Calculated properties

[r2SCAN+rVV10] InPSe3S (P1), at 300 K: cubic anharmonicity of the forces at classical thermal amplitudes as a percentage of the harmonic term = 17, Γ_4ph as a percentage of Γ_total for heat-carrying phonons = 14, percentage contribution of tunneling to thermal conductivity = 1
[r2SCAN+U and HSE06] orthorhombic Mn1 N1 O1 Si1 (Pca2_1, No. 29): elastic stiffness C44 = 67.3 GPa, elastic stiffness C55 = 26.2 GPa, elastic stiffness C66 = 21.3 GPa
[r2SCAN meta-GGA] trigonal Ba3 Se1 Te2 (P-3m1, No. 164): 1D RMS atomic displacement (Se, 0 K) = 4.8 pm, 1D RMS atomic displacement (Se, 300 K) = 11.4 pm, 1D RMS atomic displacement (Te, 0 K) = 4.2 pm, 1D RMS atomic displacement (Te, 300 K) = 11.3 pm, 1D RMS atomic displacement (Ba, 0 K) = 4.1 pm, 1D RMS atomic displacement (Ba, 300 K) = 11.2 pm
[r2SCAN+rVV10] orthorhombic rubidium titanium phosphide Rb2TiP2 (Ibam, No. 72): average on-site harmonic force constant for rubidium = 28 N/m, average on-site harmonic force constant for titanium = 225 N/m, average on-site harmonic force constant for phosphorus = 114 N/m
[r2SCAN meta-GGA] tetragonal gallium molybdenum oxide Ga2MoO6 (P4_2/mnm, No. 136): phonon cut-off frequency ν_max = 842 1/cm, ⟨ωph⟩ = 381 1/cm, Debye temperature from the mean lattice vibrational frequency = 730 K, largest phonon band gap = 22 1/cm, phonon zero-point energy EZP = 70.8 meV atom⁻¹, cv at 298 K = 0.504 J g⁻¹ K⁻¹
[r2SCAN meta-GGA] orthorhombic gallium sulfide Ga2S3 (Imm2, No. 44), at T = 300 K: lattice thermal conductivity κL = 14 W/m·K, lattice thermal conductivity κ_pure of isotopically pure material = 14 W/m·K, lattice thermal conductivity at a grain size of 100 nm = 7.6 W/m·K, thermal diffusivity of the lattice = 8.4 mm²/s, volumetric heat capacity at constant volume = 1.67 MJ/(m³ K), specific-heat-weighted anharmonic phonon linewidth in percent of frequency = 0.93
[r2SCAN meta-GGA] orthorhombic gadolinium lutetium oxide GdLu7O12 (I2_12_12_1, No. 24), at T = 600 K: cubic anharmonicity of the forces at classical thermal amplitudes as a percentage of the harmonic term = 21, Γ_4ph as a percentage of Γ_total for heat-carrying phonons = 5, percentage contribution of tunneling to thermal conductivity = 16
[r2SCAN and HSE06] monoclinic barium lanthanum ruthenium oxide Ba2LaRuO6 (C2/m, No. 12): highest LO frequency of the IR-active modes = 697 1/cm
[r2SCAN meta-GGA] hexagonal cobalt tin germanide Co3SnGe2 (P6/mmm, No. 191): highest phonon energy ħω_max = 44 meV
[r2SCAN+rVV10 and r2SCAN] monoclinic As1 In3 Se3 (Cm, No. 8) (remark: signs depend on the cell's orientation): piezoelectric modulus d11 = 3.2 pC/N, piezoelectric modulus d12 = 0.2 pC/N, piezoelectric modulus d13 = -0.8 pC/N, piezoelectric modulus d15 = 7.7 pC/N, piezoelectric modulus d24 = 4.7 pC/N, piezoelectric modulus d26 = 1.2 pC/N
[r2SCAN meta-GGA] langasite-type Sr3Ga3TaSi2O14, at T = 600 K: cubic anharmonicity of the forces at classical thermal amplitudes as a percentage of the harmonic term = 21, Γ_4ph as a percentage of Γ_total for heat-carrying phonons = 23, percentage contribution of tunneling to thermal conductivity = 52
[r2SCAN+U+rVV10] tetragonal Br2 Cl5 Mn2 Rb3 (I4/mmm, No. 139), at T = 300 K: cubic anharmonicity of the forces at classical thermal amplitudes as a percentage of the harmonic term = 25, Γ_4ph as a percentage of Γ_total for heat-carrying phonons = 18, percentage contribution of tunneling to thermal conductivity = 25
[r2SCAN meta-GGA] trigonal Ba1 Ga1 Ge1 H1 (P3m1, No. 156), at T = 300 K: phonon frequency at which cumulative κ_lat reaches 50% of the total = 62 1/cm, phonon frequency at which cumulative κ_lat reaches 90% of the total = 119 1/cm
[r2SCAN meta-GGA] triclinic Ge5 Si11 (P1, No. 1): refractive index n for polarisation along θ = 76° from z, φ = 127° from x = 3.548, refractive index n for polarisation along θ = 70° from z, φ = 32° from x = 3.549, refractive index n for polarisation along θ = 25° from z, φ = −109° from x = 3.555
[r2SCAN with spin–orbit coupling] monoclinic As3 Cd2 I1 (C2/c, No. 15) (remark: The undoped crystal's own electrons and holes change the coefficient by 10 μV/K or more up to 10¹⁸ per cm³ at 900 K, and the second set's often at heavier doping and lower temperature too. Those values hang on the gap, and on giving electrons and holes the same relaxation time. r2SCAN usually makes a gap too narrow. HSE06 gives these bands a gap of 1.44 eV): thermoelectric power of the undoped crystal at 600 K with density-of-states scattering = -858 uV/K, thermoelectric power of the undoped crystal at 900 K with density-of-states scattering = -606 uV/K
[r2SCAN with spin–orbit coupling] gamma-Ge3N4 (Fd-3m, No. 227), conduction electrons: 600 K Seebeck coefficient when doped to 1e+18 carriers per cubic centimeter = -571 uV/K, 600 K Seebeck coefficient when doped to 1e+19 carriers per cubic centimeter = -374 uV/K, 600 K Seebeck coefficient when doped to 1e+20 carriers per cubic centimeter = -190 uV/K, 600 K Seebeck coefficient when doped to 1e+21 carriers per cubic centimeter = -57 uV/K